{"formula": "(110) surface of silicon with every outermost atom terminated by a single hydrogen atom", "case": "etch step (*Si)(*SiH)2SiCl + HF(g) → (*Si)(*SiH)SiClF + *SiH2 (HF breaking the Si-Si chain bond), in-plane cell area of 1.25 nm²", "xc": "r²SCAN+rVV10", "remark": "not checked against measurements", "adsorption energy E_ads before reaction (negative = exothermic) [eV]": -0.24, "product energy relative to the separated reactants [eV]": 0.19}
{"formula": "α-cristobalite SiO2(101) with 4.9 single silanols per nm²", "case": "reaction O-Sn(NMe2)3* + N2H4 → O-Sn(NMe2)2(NHNH2)* + HNMe2 (co-reactant's ligand exchange; following O-H* + Sn(NMe2)4 → O-Sn(NMe2)3* + HNMe2; the grafted Sn is bonded to one O of the surface), 1.63 nm² cell", "xc": "rev-vdW-DF2//r²SCAN+rVV10", "remark": "not checked against measurements", "adsorption energy E_ads of the reactant (negative = exothermic) [eV]": -0.82, "energy of reaction ΔE_r (reactants and products both separated) [eV]": -0.09, "reaction energy from separated reactants to separated products at the most favorable site found [eV]": -0.20, "reaction energy from isolated reactants to adsorbed products (before desorption) [eV]": -0.77, "ΔE_des (gaseous product) [eV]": 0.68}
{"formula": "(0001) surface of β-Si3N4 covered with NH2 (6.0 nm⁻²) and NH (6.0 nm⁻²)", "case": "reaction N-H* + Sn(iPr)(NMe2)3 → N-Sn(iPr)(NMe2)2* + HNMe2 (first ligand exchange), simulation cell of area 1.50 nm²", "xc": "RPBE//r²SCAN+rVV10", "remark": "not checked against measurements", "adsorption energy E_ads of the reactant (negative = exothermic) [eV]": 0.50, "energy of reaction ΔE_r (reactants and products both separated) [eV]": 0.43, "reaction energy from separated reactants to separated products at the most favorable site found [eV]": 0.34, "reaction energy from isolated reactants to adsorbed products (before desorption) [eV]": 2.01}
{"formula": "bare Ge(100) with asymmetric dimers in a p(2×2) arrangement", "case": "reaction Ti(OiPr)4 → Ti(OiPr)3* + OiPr* (dissociative adsorption), surface supercell of 1.28 nm²", "xc": "RPBE//r²SCAN+rVV10", "remark": "not checked against measurements", "E_ads before reaction (negative = bound) [eV]": 0.41, "reaction energy from separated reactants to product [eV]": 0.35, "reaction energy ΔE, separated reactants → product, at the most favorable site found [eV]": 0.80}